* Pt3Al (space group I4/mcm), Si on the Al site, 1 in 8: r²SCAN substitution energy 0.96 eV
* Heusler YAu2In (space group Fm-3m), (110) surface, 4.9 Å film: GGA-PBEsol (remark: doubtful) density of states within about 0.2 eV of the Fermi level 0.601 states/eV per atom
* WAl5 (space group C2/c), Ta substituting for W, 1 in 6: r2SCAN+SOC (remark: doubtful: it includes the strain energy of another functional's geometry) substitution energy -0.47 eV
* Sc3Pt3CuGe2 (10-10) surface (space group P-62m), 22.7 Å film: vdW-DF2 (remark: doubtful: it includes the strain energy of another functional's geometry) surface energy 1.08 J/m2
* CoVO4 (space group C2/m): PBEsol+DMFT largest lasting moment of a d shell in the paramagnet 0.336 μB, largest instantaneous moment of a d shell 1.440 μB
* ZrNi2Si2 (space group I4/mmm), Au substituting for Si, 1 in 10: HSE density of states within about 0.4 eV of the Fermi level 0.436 states/eV per atom
* Co3Ag4Cu5 (space group P3m1), Cd on the Cu site (site 2 of 5), 20% Cd: r²SCAN density of states within about 0.4 eV of the Fermi level 0.470 states/eV per atom, spin polarisation near the Fermi level -46.01 %, largest spin moment on one atom 2.062 μB
* Zn7SeTe6 (space group R3m), neutral Se-on-Te antisite (site 5 of 6), 42-atom cell, from the pure elements: GGA-PBEsol formation energy -0.44 eV
* CaAuAgIn (space group F-43m): optPBE-vdW density of states within about 0.4 eV of the Fermi level 0.395 states/eV per atom
* MgZn4Se4Te (space group Cm): GGA-PBEsol volume 24.2 Å³/atom
* Y2MnAsO8 (space group I-4m2): HSE volume 13.0 Å³/atom
* Ag2Ga2Se3Te (space group C2), Ge on the Ga site, 1 in 8: r²SCAN lattice constant a 12.82 Å, lattice constant b 6.065 Å, lattice constant c 6.166 Å, mean distance from the doped site to its 4 nearest neighbours 2.583 Å, change in volume per atom 1.019 %
* TiTaCo3Cu (space group R3m), Zr on the Ti site, 1 in 4: optB88-vdW (remark: doubtful: it includes the strain energy of another functional's geometry) substitution energy -0.09 eV
* Y3BiTe2 (100) surface (space group C2/m), 12.3 Å film: GGA-PBEsol density of states within about 0.2 eV of the Fermi level 0.521 states/eV per atom
* MnPt3O8 (space group R-3m), 2D slab, 1 layer: DFT-LDA (remark: not the ground state) formation energy -0.96 eV/atom
* Y6PbGe3Si4 (space group P1): PET-OMAD-S (machine-learned potential) bulk modulus 80 GPa